Calculated properties

RPBE ΔSCF on r²SCAN+rVV10 geometries predicts that a Mo atom (bonded to 2 O and 2 Cl, and to Co of the surface) of intact adsorbed MoO2Cl2 on bare Co(0001) slab (adsorption density 1.19 nm⁻²) (remark: not checked against measurements; partly dissociated, with a bond stretched by over 18%; at best metastable, as a reacted form is lower; about the mean of a spin-split line; less sure for a transition metal in a compound) has a ΔBE(Mo 3d5/2) vs. Mo bonded to 2 O and 2 Cl in MoO2Cl2(g) after adding Φ of the adsorbate-free surface of -5.17 eV.

r2SCAN meta-GGA predicts that an O atom (bonded to 1 In and 3 Zn; 2.77 Å from the defect) at an O vacancy holding one H (charge +1; as H on metal; the missing O was bonded to 2 In and 2 Zn; nearest metals Zn at 2.0 Å, Zn at 2.1 Å, In at 2.1 Å, In at 2.4 Å and Zn at 3.4 Å) in amorphous InZnO_x (In/Zn = 1/2) (remark: such values missed their lab check; a learned potential made the glass) has a ¹⁷O QCC (C_Q) of -2.09 MHz and an asymmetry parameter η of the electric field gradient tensor of 0.62.

LDA on r²SCAN+rVV10 geometries predicts that a Pca2_1 HfO2 (101) slab in vacuum (8 cation layers) (polar axis c, with 1 × (3 O replaced by 2 N) on each face per 36 Å² cell, faces named by its polarization as cut) (remark: not checked against measurements) has a ΔE_bulk of the parent phase relative to the m-phase (P21/c) of 48.6 meV per cation.

HSE06 hybrid DFT gives O at an interstitial site neighboring a substitutional Al atom (O_i–Al_Si) in Si (charge 0, spin 1/2, about Cs symmetry, nucleus: Si with 3 Si at 2.31 to 2.34 Å and 1 Al at 2.55 Å, with the most spin) (remark: this charge is never the stable one; probably depends on the cell's size; sensitive to the k-mesh; the isotropic part lacks core polarization) an isotropic hyperfine constant a(²⁹Si) of -44.0 MHz and a b(²⁹Si) (A∥ = a + 2b) of -39.2 MHz.

transition-state theory on rev-vdW-DF2//r²SCAN+rVV10 gives GaCl3 adsorbed on a full inhibitor layer of (dimethylamino)trimethylsilane (bound by SiMe3(NMe2) + H* → SiC3H9* + C2H7N; 2.7 per nm²), less one molecule per cell, on a-Al2O3 with a surface OH coverage of 7.2 per nm² (1.11 nm² supercell, gas pressure 10 Pa) (remark: not checked against measurements; one patch of a glass that a learned potential made; the slab has a lower form; with estimated vibrations) a log10(θ) at adsorption-desorption equilibrium for the intact molecule, 250 °C, reactions ignored of 0.0.

B2GP-PLYP-D3(BJ)//ωB97X-D3(BJ) predicts that Cl⁺ fragment ion production via e⁻ + RuCl2Br2 → RuClBr2 + Cl⁺ + 2e⁻ in the gas phase (remark: not checked against measurements) has an E_th (thermochemical, 0 K) of 15.62 eV.

optB88-vdW//rev-vdW-DF2 predicts that the surface reaction CH2C(O)CHNCH(ads) + O(ads) → CH2C(O)CHNC(ads) + OH(ads) on Cu(111) (remark: the same calculation in rev-vdW-DF2 missed its lab check) has an activation energy relative to the separately adsorbed reactants of 0.33 eV.

RPBE ΔSCF on r²SCAN+rVV10 geometries predicts that a C atom (in CH3; bonded to 3 H, and to Al and 2 Ru of the surface) of reacted GaMe3 (split into CH3Ga (on Ru), CH3 (on Ru) and CH3 (on Al and Ru)) on clean RuAl(110) slab (adsorption density 1.00 nm⁻²) (remark: its lab check passed, but had no case like this; other products may be lower) has an E_B(C 1s) (E_F = 0, calibrated to one experimental line) of 284.22 eV.

HSE06 (relaxed in HSE06) gives self-trapped holes (a peroxide at charge +2) in amorphous In-Ga-Zn oxide (In:Ga:Zn = 1:3:6) (on atoms within a few Å of an O site at the top of the valence band, originally bonded to Ga at 1.86 Å, Zn at 1.92 Å, In at 2.11 Å, Fermi level at the conduction band minimum, against the perfect film) (remark: a learned potential made the glass; not checked against measurements, and a related check on crystals missed; one site in one model; a lower form of another sort isn't counted) an E_form, charge state +1 of 2.29 eV.

r²SCAN+rVV10//rev-vdW-DF2 predicts that the dissociation of RhCl(CO)2* into RhCl(CO)* and CO* on the Rh(111) surface precovered with CO at 7.9 nm⁻² (supercell area of 1.01 nm²) (remark: the same calculation in rev-vdW-DF2 missed its lab check on clean surfaces' barriers; the slab's lower magnetic state isn't used) has a transition-state energy relative to that on the clean surface, both referenced to the gas phase of 1.29 eV.

transition-state theory on r²SCAN+rVV10 predicts that the reaction AlH3(NMe3) → AlH2(NMe3)* + H* (AlH3(NMe3) = trihydrido(trimethylamine)aluminium) at a full inhibitor layer of aniline (bound by aniline → C6H6N* + ½ H2; 1.9 per nm²), less one molecule per cell, on Ru(0001) (clean surface) (1.57 nm² supercell, gas pressure 10 Pa) (remark: not checked against measurements; assumes that the H is carried off; with estimated vibrations) has a log10 of the site-normalized net reaction rate in s⁻¹ at 150 °C, with competing channels neglected of 4.4, a log10 of the site-normalized net reaction rate in s⁻¹ at 250 °C, with competing channels neglected of 4.4 and a log10 of the site-normalized net reaction rate in s⁻¹ at 350 °C, with competing channels neglected of 4.3.

HSE06-D3//r²SCAN+rVV10 gives CH4 on an amorphous InGaZnO4 film surface with [OH] = 6.9 nm⁻² (associative (non-dissociative) adsorption at 0.86 nm⁻²) (remark: not checked against measurements; one small patch, and a learned potential made the glass; the surface is metastable, as it has a lower form) an adsorption energy E_ads (negative = exothermic) of -0.28 eV.